Compound  Case  Theory  Remark  out-of-plane internal field E_int in the film (positive if parallel to the polarization) [MV/cm]
a shorted capacitor of tetragonal (P4mm) PbTiO3 (001) between Ni-ended NiAl(001) electrodes  16 cation planes thick, ending in TiO2 below and PbO above, CsCl-type NiAl strained to fit the film, abrupt single-domain model, polarized away from the top interface  r2SCAN+rVV10  not checked against measurements; carriers spilled into the film in r2SCAN+rVV10, so barriers and fields reflect a pinned band edge, not the interface  -4.5
wurtzite-type ZnO(0001) capacitor with N-terminated VN(111) electrodes at zero bias  sharp-interface monodomain model, 8 cation planes, VN (NaCl prototype, Fm-3m) strained to the film's in-plane cell  r2SCAN+rVV10  not checked against measurements; an electrode reconstructed; a band edge is near the Fermi level in r2SCAN+rVV10, so carriers may spill into the film  -4.1